Simulation summary

1. Nb3Sb2Te5 [I-43m, #217], Te-site Br (Br_Te), 12d site (0.25, 0.5, 0), growth conditions most favorable to the defect: r²SCAN with HSE06 band edges ΔH_f (E_F = E_VBM + E_g/2) 1.10 eV
2. Bi2O6S [C2/c, #15], Bi-site Pb (Pb_Bi), under the most favorable growth conditions for the defect: r²SCAN with HSE06 band edges ΔH_f (E_F = E_VBM + E_g/2) 0.05 eV
3. Cd2HgTe3 [Cmc21, #36], Hg-site Li (Li_Hg), under the most favorable growth conditions for the defect: r²SCAN+rVV10 with HSE06 band edges ΔH_f (E_F = E_VBM + E_g/2) 0.20 eV
4. bismuth indate [Pna21, #33], In on the Bi site (In_Bi), under the most favorable growth conditions for the defect: r²SCAN with HSE06 band edges (remark: further charges may be stable) ΔH_f (E_F = E_VBM + E_g/2) 0.84 eV